DFT results

HSE06 hybrid DFT run on SrSiN2 in P21/c, (110) surface, ending in N over Si, N and Sr, from the bulk band edges finished: ionization potential = 4.8 eV
r2SCAN meta-GGA run on hexagonal Al3ScC3(10-10) surface in P6_3/mmc, terminated by Al2C (out of Al3C3) over AlC2 (out of Al3C3) and 2 Sc, from the bulk band edges finished: ionization potential = 3.9 eV